Crystal, Case, Functional, Shortest distance from the molecule's C to the surface's Mo [Å], Shortest distance from the molecule's N to the surface's Mo [Å], Elongation of the molecule's most stretched C-C bond on adsorption [%], Net Bader charge of the adsorbed molecule [e]
clean (110) surface of molybdenum, "1,3-dimethylimidazol-2-ylidene adsorbed, slab cell with a surface area of 1.12 nm²", r2SCAN+rVV10, 2.12, 2.11, 8, -1.12